Compound, Space group, System, Functional, Remark, Result
AlMo4W2Ti, R-3m, "substitutional Ta on the Mo site (TaMo) (next to 1 Al, 3 Ti and 4 W), 1 in 16", r²SCAN, -, density of states within about 0.4 eV of the Fermi level 0.768 states/eV per atom
NbTa2Ti3Ge4, Amm2, -, AM05, doubtful: it includes the strain energy of another functional's geometry, energy of formation -0.64 eV per atom